First-principles data

Within transition-state theory on r2SCAN+rVV10, the reaction [C6H5N]H* + MoCl5 → [C6H5N]MoCl4* + HCl at a full inhibitor layer of aniline (bound by aniline → C6H6N* + H*; 1.4 per nm²) on dried amorphous SiO2, with strained, exposed Si and 1.4 free OH per nm² (1.45 nm² cell, gas at 10 Pa) (remark: not checked against measurements; one patch of a glass that a learned potential made; the slab has a lower form; with estimated vibrations) is found to have a log10 of the net rate per site in s⁻¹ at 250 °C, ignoring competing reactions of -6.1, a log10 of the net rate per site in s⁻¹ at 400 °C, ignoring competing reactions of -4.9 and a log10 of the net rate per site in s⁻¹ at 550 °C, ignoring competing reactions of -4.0.
Within transition-state theory on optB88-vdW//r2SCAN+rVV10, the reaction O-H* + AlMe2(OiPr) → O-AlMe(OiPr)* + CH4 (AlMe2(OiPr) = isopropoxodimethylaluminium) at a full inhibitor layer of (dimethylamino)trimethylsilane (bound by SiMe3(NMe2) + H* → SiC3H9* + C2H7N; 2.7 per nm²) on OH-terminated amorphous Al2O3 (7.2 OH nm⁻²) (supercell area 1.11 nm², p_gas = 10 Pa) (remark: not checked against measurements; one patch of a glass that a learned potential made; the slab has a lower form; with estimated vibrations) is found to have a log10 of the net rate per site in s⁻¹ at 150 °C, ignoring competing reactions of -4.5, a log10 of the net rate per site in s⁻¹ at 250 °C, ignoring competing reactions of -4.8 and a log10 of the net rate per site in s⁻¹ at 350 °C, ignoring competing reactions of -5.0.
Within transition-state theory on rev-vdW-DF2//r2SCAN+rVV10, the reaction HexSH → C6H13S* + H* (by C-H scission; HexSH = hexanethiol) on clean Ru(0001) (supercell area 1.01 nm², p_gas = 10 Pa) (remark: this method missed its lab check on sticking probabilities; a lower path may exist; assumes that the H is carried off; with estimated vibrations) is found to have a log10 of the net rate per site in s⁻¹ at 150 °C, ignoring competing reactions of 4.3, a log10 of the net rate per site in s⁻¹ at 250 °C, ignoring competing reactions of 4.3, a log10 of the net rate per site in s⁻¹ at 350 °C, ignoring competing reactions of 4.3 and a log10 of the net rate per site in s⁻¹ at 450 °C, ignoring competing reactions of 4.3.
The reaction EtOH → OEt* + H* (by O-H scission; EtOH = ethanol) on amorphous TiO2 with 4.1 OH per nm² (1.46 nm² cell, gas at 10 Pa) was studied in transition-state theory on HSE06-D3(BJ)//r2SCAN+rVV10 (remark: r2SCAN+rVV10 missed its lab check on sticking probabilities; one patch of a glass that a learned potential made; the product can fall back, so it assumes a further step that takes 1 s; the saddle may be that of another motion; with estimated vibrations), where its log10 of the net rate per site in s⁻¹ at 150 °C, ignoring competing reactions equals -6.6, its log10 of the net rate per site in s⁻¹ at 250 °C, ignoring competing reactions equals -7.7, its log10 of the net rate per site in s⁻¹ at 350 °C, ignoring competing reactions equals -8.5 and its log10 of the net rate per site in s⁻¹ at 450 °C, ignoring competing reactions equals -9.0.
The reaction Mo(CO)6 → Mo(CO)5* + CO* at a full inhibitor layer of bis(dimethylamino)dimethylsilane (bound by SiMe2(NMe2)2 → SiC6H17N2* + ½ H2; 2.0 per nm²) on clean Mo(110) (supercell area 1.54 nm², p_gas = 10 Pa) was studied in transition-state theory on rev-vdW-DF2//r2SCAN+rVV10 (remark: not checked against measurements; from a constrained structure, not a true saddle; the inhibitors move aside, over an unknown barrier; the top may be a constrained point on the way into the layer; with estimated vibrations), where its log10 of the net rate per site in s⁻¹ at 150 °C, ignoring competing reactions equals -8.1, its log10 of the net rate per site in s⁻¹ at 250 °C, ignoring competing reactions equals -6.9 and its log10 of the net rate per site in s⁻¹ at 350 °C, ignoring competing reactions equals -6.0.
The reaction Ru(chd)(CO)3 → Ru(chd)(CO)2* + CO (Ru(chd)(CO)3 = tricarbonyl(1,3-cyclohexadiene)ruthenium) at a full inhibitor layer of acetic acid (bound by AcOH + NH2* → C2H3O2* + NH3; 4.3 per nm²), less one molecule per cell, on amorphous Si3N4 with 4.3 NH2 and 4.3 NH per nm² (1.16 nm² cell, gas at 10 Pa) was studied in transition-state theory on rev-vdW-DF2//r2SCAN+rVV10 (remark: not checked against measurements; an unconfirmed saddle; its edge-sharing tetrahedra may be unusually reactive; one patch of a glass that a learned potential made; the slab has a lower form; with estimated vibrations), where its log10 of the net rate per site in s⁻¹ at 150 °C, ignoring competing reactions equals -13.8, its log10 of the net rate per site in s⁻¹ at 250 °C, ignoring competing reactions equals -11.2 and its log10 of the net rate per site in s⁻¹ at 350 °C, ignoring competing reactions equals -9.5.
The reaction Ru(EtCp)2 → C14H17Ru* + H* (by C-H scission, on the surface's metal atoms; Ru(EtCp)2 = bis(ethylcyclopentadienyl)ruthenium) at a full inhibitor layer of butylamine (bound by BuNH2 → C4H10N* + ½ H2; 5.6 per nm²) on bare TiN(100) (1.78 nm² cell, gas at 10 Pa) was studied in transition-state theory on r2SCAN+rVV10 (remark: not checked against measurements; a higher saddle may lie on the way; assumes that the H is carried off; from a constrained structure, not a true saddle; its electronic state is in doubt; other bonds change too; with estimated vibrations), where its log10 of the net rate per site in s⁻¹ at 150 °C, ignoring competing reactions equals -27.3, its log10 of the net rate per site in s⁻¹ at 250 °C, ignoring competing reactions equals -22.3 and its log10 of the net rate per site in s⁻¹ at 350 °C, ignoring competing reactions equals -18.8.
Within transition-state theory on optB88-vdW//r2SCAN+rVV10, the reaction [C11H19O2]* + HfCl4 → Cl* + [C11H19O2]HfCl3* at a full inhibitor layer of 2,2,6,6-tetramethyl-3,5-heptanedione (enol) (bound by Hthd → C11H19O2* + ½ H2; 1.3 per nm²) on bare W(110) (1.48 nm² cell, gas at 10 Pa) (remark: not checked against measurements; from a constrained structure, not a true saddle; the product can fall back, so it assumes a further step that takes 1 s; the top may be a constrained point on the way into the layer; with estimated vibrations) is found to have a log10 of the net rate per site in s⁻¹ at 150 °C, ignoring competing reactions of -19.5, a log10 of the net rate per site in s⁻¹ at 250 °C, ignoring competing reactions of -18.5 and a log10 of the net rate per site in s⁻¹ at 350 °C, ignoring competing reactions of -17.7.
The reaction O-H* + HfCl4 → O-HfCl3* + HCl at a full inhibitor layer of butanal (bound by butanal + H* → C4H9O*; 3.0 per nm²), less one molecule per cell, on monoclinic ZrO2(-111), hydroxylated (4.5 bridging OH per nm²) (supercell area 1.33 nm², p_gas = 10 Pa) was studied in transition-state theory on r2SCAN+rVV10 (remark: not checked against measurements; from a constrained structure, not a true saddle; the true top may be higher; with estimated vibrations), where its log10 of the net rate per site in s⁻¹ at 150 °C, ignoring competing reactions equals 0.4, its log10 of the net rate per site in s⁻¹ at 250 °C, ignoring competing reactions equals 3.3 and its log10 of the net rate per site in s⁻¹ at 350 °C, ignoring competing reactions equals 4.0.
Within transition-state theory on r2SCAN+rVV10, the reaction [CH3S]* + Hf(NMe2)4 → NMe2* + [CH3S]Hf(NMe2)3 (Hf(NMe2)4 = tetrakis(dimethylamido)hafnium) at a full inhibitor layer of methanethiol (bound by MeSH → CH3S* + ½ H2; 6.1 per nm²) on clean Cu(111) (supercell area 1.48 nm², p_gas = 10 Pa) (remark: not checked against measurements; a lower path may exist; an unconfirmed saddle; the separated products may be too high; with estimated vibrations) is found to have a log10 of the net rate per site in s⁻¹ at 150 °C, ignoring competing reactions of -24.8, a log10 of the net rate per site in s⁻¹ at 250 °C, ignoring competing reactions of -21.1 and a log10 of the net rate per site in s⁻¹ at 350 °C, ignoring competing reactions of -18.5.
Within transition-state theory on optB88-vdW//r2SCAN+rVV10, the reaction O-[C3H9Si]* + MoO2Cl2 → O-MoOCl2(O[C3H9Si])* at a full inhibitor layer of (dimethylamino)trimethylsilane (bound by SiMe3(NMe2) + H* → SiC3H9* + C2H7N; 3.9 per nm²), less one molecule per cell, on OH-terminated amorphous Ta2O5 (4.7 OH nm⁻²) (supercell area 1.27 nm², p_gas = 10 Pa) (remark: not checked against measurements; one patch of a glass that a learned potential made; the product can fall back, so it assumes a further step that takes 1 s; the slab has a lower form; with estimated vibrations) is found to have a log10 of the net rate per site in s⁻¹ at 250 °C, ignoring competing reactions of -11.0, a log10 of the net rate per site in s⁻¹ at 400 °C, ignoring competing reactions of -10.0 and a log10 of the net rate per site in s⁻¹ at 550 °C, ignoring competing reactions of -10.6.
The reaction CH3O3S* + H2O → MeSO3H + OH* at a full inhibitor layer of methanesulfonic acid (bound by MeSO3H + OH* → CH3SO3* + H2O; 4.2 per nm²) on OH-terminated amorphous HfO2 (6.7 OH nm⁻²) (supercell area 1.19 nm², p_gas = 10 Pa) was studied in transition-state theory on ωB97M-V//r2SCAN+rVV10 (remark: r2SCAN+rVV10 missed its lab check on layers' densities and losses; a higher saddle may lie on the way; an upper limit; one patch of a glass that a learned potential made; the loss may only thin the layer), where its log10 of the net rate per site in s⁻¹ at 150 °C, ignoring competing reactions equals -19.4, its log10 of the net rate per site in s⁻¹ at 250 °C, ignoring competing reactions equals -15.4, its log10 of the net rate per site in s⁻¹ at 350 °C, ignoring competing reactions equals -12.8 and its log10 of the net rate per site in s⁻¹ at 450 °C, ignoring competing reactions equals -10.8.
The reaction SiMe3(NMe2) → SiMe3* + NMe2* (opening one of the surface's Si-Si bonds; SiMe3(NMe2) = (dimethylamino)trimethylsilane) on Si(100) (2×1) reconstructed surface with every dimer atom capped by one H (supercell area 1.18 nm², p_gas = 10 Pa) was studied in transition-state theory on HSE06-D3(BJ)//r2SCAN+rVV10 (remark: r2SCAN+rVV10 missed its lab check on sticking probabilities; the product can fall back, so it assumes a further step that takes 1 s; with estimated vibrations), where its log10 of the net rate per site in s⁻¹ at 150 °C, ignoring competing reactions equals -22.0, its log10 of the net rate per site in s⁻¹ at 250 °C, ignoring competing reactions equals -18.2, its log10 of the net rate per site in s⁻¹ at 350 °C, ignoring competing reactions equals -15.6 and its log10 of the net rate per site in s⁻¹ at 450 °C, ignoring competing reactions equals -14.7.